First-principles data

V_{O} in alpha-beryllium oxide (net spin 1 μB at charge -1 and 0 μB at charge -2) was studied in hybrid DFT (HSE06) (remark: one charge is never the lowest (negative U); such values missed their lab check), where its relaxation energy in charge state -1, from the equilibrium geometry of charge state -2 equals 1.87 eV, its Huang–Rhys factor in charge state -1, starting from the geometry of charge state -2 equals 29, its ħΩ (charge -1, -1/-2 configuration coordinate) equals 56 meV, its relaxation energy in charge state -2, from the equilibrium geometry of charge state -1 equals 2.08 eV, its Huang–Rhys factor in charge state -2, starting from the geometry of charge state -1 equals 33 and its ħΩ (charge -2, -1/-2 configuration coordinate) equals 57 meV.
Within RPBE, aluminum phosphide (F-43m) (in tension along [111], other stresses relaxed) (remark: the same calculation in r2SCAN missed its lab check) is found to have a theoretical tensile strength, taken at the first true-stress peak of 15.4 GPa.
Within DFT (r2SCAN), the recoil ejection of Hf from the surface of hydroxylated monoclinic HfO2(001), with 7.6 bridging OH per nm², then modified (OH replaced by F: 5.7 per nm²) (kick along the outward normal to the Hf atom, which has 4 Hf-O and 2 Hf-F bonds to the surface and lies 1.16 Å below the highest atom, 1.06 nm² cell at 0 K) (remark: not checked against measurements) is found to have a ΔE for removal of neutral Hf to infinity (all atoms frozen) of 25.40 eV.
A neutral Se atom on P's site in H-covered InP(001)-2×2 (one H on each dimer, 1.39 nm² cell) was studied in r²SCAN+rVV10 (remark: this method missed its lab check), where its segregation energy from the ninth to the third atomic layer (negative if favourable) equals -0.26 eV, its layer-9-to-layer-5 segregation energy, counting atomic layers (negative means favourable) equals -0.16 eV and its segregation energy from the ninth to the seventh atomic layer (negative if favourable) equals -0.10 eV.
polar orthorhombic (Pca21) HfO2 with N on 3.12% of the anion sites and compensating vacancies on 1.56% of the O sites ((001) film at 0% biaxial strain, Hf32O61N2 cell, uniform polarization reversal with oxygen crossing the cation planes, through Pbcm) was studied in HSE06 on r²SCAN+rVV10 geometries (remark: not checked against measurements), where its switching barrier Eb equals 209.5 meV per formula unit.
Y on Al's site in Al7BN8 (Cm) (an ordered alloy, on the 4b site with 4 N neighbours at a mean 1.90 Å, with the pure elements as reservoirs) was studied in r²SCAN with HSE06 band edges (remark: not converged with the cell's size; not checked against measurements), where its defect formation energy at mid-gap equals 1.23 eV.
one Ni interstitial in organosilicate glass (SiCOH) with one CH3 per Si (mean over cells' lowest sites) was studied in PBEsol on r²SCAN geometries (remark: not checked against measurements; the glass is a bond-switching model), where its trap level Et − Ev (2+/+) equals 0.07 eV, its trap level Et − Ev (+/0) equals 2.34 eV and its trap level Et − Ev (0/-) equals 5.14 eV.
Within DD-PBE0 on HSE06 geometries, Al on Ga's site next to Fe on Ga's site in beta-Ga2O3 (C2/m) (charge +1, spin 2, on the Ga site with 6 O at a mean 2.00 Å and the Ga site with 6 O at a mean 2.00 Å, about C1 symmetry, nucleus: O with 2 Ga at 1.84 to 1.94 Å and 1 Fe at 1.97 Å, 1.97 Å from the atom with the most spin) (remark: the ground state is unsure) is found to have an isotropic hyperfine interaction with the oxygen-17 nucleus of -20.5 MHz, an anisotropic ¹⁷O hyperfine coupling constant b (A∥ = a + 2b) of -4.35 MHz, a ¹⁷O nuclear quadrupole coupling e²Qq/h of 4.63 MHz and an atomic spin population (Voronoi partitioning) of 0.179 electrons.
Within hybrid DFT (HSE06), Mg_{Si}–Cu_{i} in quartz (silica) (P3_221) (charge +2, spin 3/2, about C1 symmetry, nucleus: Mg with 4 O at 1.91 to 1.95 Å, part of the defect, 1.95 Å from the atom with the most spin) (remark: the isotropic part lacks core polarization) is found to have a magnesium-25 hyperfine interaction along the principal axis of weakest coupling of 2.63 MHz, a principal value of A(²⁵Mg) with the second-largest magnitude of 2.73 MHz and a largest-magnitude principal value of the ²⁵Mg hyperfine tensor of 2.87 MHz.
Within r²SCAN+rVV10, polar orthorhombic Hf0.5Zr0.5O2 (space group Pca2_1) with 6.25% of the cations replaced by Mg and 12.5% by Nb (stress-free, one quasi-random Hf13Zr13Nb4Mg2O64 cell) is found to have a mean qB(Nb) of 2.87 e, a mean qB(Hf) of 2.73 e, a mean qB(Zr) of 2.69 e, a mean qB(Mg) of 1.78 e and a mean qB(O) of -1.34 e.
Within DFT (r2SCAN), Mn_{Zr} in lead zirconate (Pbam) is found to have a Bader charge of the Mn atom in charge state +3 of 2.02 e, a Bader charge of the Mn atom in charge state 0 of 1.99 e, a Bader charge of the Mn atom in charge state -1 of 1.81 e and a Bader charge of the Mn atom in charge state -2 of 1.52 e.
Within RPBE ΔSCF on r²SCAN+rVV10 geometries, a Hf atom (in C8H21HfO4; bonded to 4 O, and to 3 Ru of the surface) of reacted Hf(OEt)4 (turned into C8H21HfO4 (with H from the slab, on Ru)) on Ru(0001) fully covered with fcc-site H (coverage 0.63 per nm²) (remark: its lab check passed, but had no case like this; its calibration, in a metal, may not carry over; other products may be lower; less sure for a transition metal in a compound) is found to have an EB(Hf 4f7/2) (EF = 0, calibrated to one experimental line) of 15.40 eV.